[r2SCAN+rVV10] α-cristobalite SiO2(101) surface with a single-silanol density of 4.9 nm⁻², reaction O-H* + P(NMe2)3 → O-P(NMe2)2* + HNMe2 (first ligand exchange), 1.63 nm² cell (remark: not checked against measurements): adsorption energy before reaction (negative if bound) = -0.99 eV, reaction energy ΔE, separated reactants → separated products = -0.92 eV, reaction energy ΔE, separated reactants → separated products, at the most favorable site found = -1.02 eV, product-complex energy relative to the separated reactants (products adsorbed, not yet desorbed) = -1.10 eV, desorption energy of the gas-phase product = 0.17 eV
[PBE0-D3(BJ)//ωB97X-D3(BJ)] gas-phase DEA reaction SnHF2 + e⁻ → SnHF⁻ + F (remark: not checked against measurements): thermochemical onset at 0 K = 2.27 eV
[PBEsol (partly with r2SCAN force constants) + T-matrix and Boltzmann transport] zinc-blende AlAs (space group F-43m), Co on Al's site, charge -1, 3 unpaired electrons, no free-carrier scattering, 1e20 defects/cm³ (remark: the same calculation in r2SCAN missed its lab check on dopants that give free carriers; the defect's scattering is probably a little low; leaves out scattering by the defect's spin or reorientation): lattice thermal conductivity at room temperature with a boundary scattering length of 20 nm = 7.21 W/(m·K), lattice thermal conductivity at room temperature with a boundary scattering length of 100 nm = 16.8 W/(m·K), lattice thermal conductivity at room temperature with a boundary scattering length of 1000 nm = 34.2 W/(m·K)
[r2SCAN+rVV10] W (single atom) / free-standing pristine 1L 1H-WS2, at the transition state for passing through: atom-to-midplane distance of the sheet = 0.39 Å, net Bader charge of W = 0.98 e, Hirshfeld spin moment of W = 0.00 μ_B, total magnetic moment = 0 μ_B, shortest W-S distance = 2.25 Å, closest W-W contact = 2.43 Å
[harmonic transition-state theory on optB88-vdW//rev-vdW-DF2] the reaction Mo(CH2CHCHCH2)3* → Mo(CH2CHCHCH2)2* + CH2CHCHCH2* on Mo(110) (remark: the same calculation in rev-vdW-DF2 missed its lab check on barriers; the barrier may be far too high, as the path may not begin at the reactant's lowest pose; no saddle, as the path falls straight to the products): log10 k_fwd (s⁻¹) at 200 °C = 2.7, log10 k_fwd (s⁻¹) at 300 °C = 4.3, log10 k_fwd (s⁻¹) at 400 °C = 5.4, log10 of the reverse rate constant in s⁻¹ at 300 °C, per site at unit coverages = -3.8, log10 of the reactive sticking coefficient at 300 °C = 0.0
[optB88-vdW//rev-vdW-DF2] reaction Ru(EtCp)2* + H* → Ru(EtCp)* + EtCpH* on Al-terminated RuAl(100), EtCpH: 1-ethylcyclopentadiene (remark: this method puts whole depositions too far uphill): reaction energy with each species adsorbed separately = -1.84 eV
[PBEsol ΔSCF on r2SCAN+rVV10 geometries] amorphous InGaZnO4 with 6.9 OH groups/nm², O atom (bonded to H and C, and to Ga of the surface; donating an H bond to O) of intact adsorbed MeOH, coverage 0.86 per nm² (remark: its lab check passed, but had no case like this; one small patch, and a learned potential made the glass; the surface is metastable, as it has a lower form; at best metastable, as a reacted form is lower): O 1s XPS binding energy referred to the vacuum level of the surface before adsorption and calibrated to a single measured peak = 538.17 eV, XPS chemical shift of O 1s from the substrate component = 3.52 eV
[DFT (r2SCAN)] rutile TiO2 STGB with boundary plane (301) and tilt axis [010] (remark: may depend on the cell's size): r_min(O–O) = 2.53 Å, shortest O-Ti distance = 1.86 Å, r_min(Ti–Ti) = 2.92 Å
[LAK] hexagonal Y5Ge3 (space group #193), r2SCAN structure: ballistic conductance per unit area across the (0001) plane = 0.195 ×10¹⁵ S/m², ballistic conductance per unit area across the (10-10) plane = 0.152 ×10¹⁵ S/m², ballistic conductance per unit area across the (11-20) plane = 0.151 ×10¹⁵ S/m², ballistic conductance per unit area across the (10-11) plane = 0.187 ×10¹⁵ S/m²
[r2SCAN+rVV10] W(110) whose terrace holds 3.5 Br atoms per nm², etch step *WBr3 + *Br → WBr4(g) (the W is an adatom, and takes Br from the terrace), 1.13 nm² cell (remark: the initial surface has a lower form; the saddle covers only part of the step; the saddle may be that of another motion): zero-point-energy contribution to the activation barrier = 0.00 eV
[hybrid DFT (HSE06)] one H substituting for O in amorphous In-Ga-Zn oxide (In:Ga:Zn = 3:1:2), mean over 3 sites with 3 In + 1 Zn around the site (remark: a learned potential made the glass; not checked against measurements; in r2SCAN it would probably ionise first at some sites): lowest elementary-step barrier for H leaving a metal to become a hydroxyl, charge +1 = 1.62 eV
[DFT (r2SCAN)] amorphous phase of In-Ga-Zn-O with 4:2:3 cation stoichiometry, Ga atom (bonded to 4 O; 3.24 Å from the defect) at an O vacancy (charge +2; the missing O was bonded to 1 In, 1 Ga and 2 Zn; nearest metals Zn at 2.3 Å, Zn at 2.3 Å, Ga at 2.9 Å, Ga at 3.2 Å and In at 3.7 Å) (remark: such values missed their lab check; a learned potential made the glass; includes a lasting rearrangement of the glass): ⁷¹Ga C_Q = 23.3 MHz, η (EFG) = 0.52